Simulation summary

Crystal, Case, Theory, Remark, Vertical first electron affinity [eV], Vertical detachment energy of the anion [eV]
gaseous TaI5, name: tantalum pentaiodide, B2GP-PLYP-D3(BJ)//ωB97X-D3(BJ), "not checked against measurements; probably a little low, as the bonds to iodine come out too short", 2.55, 2.73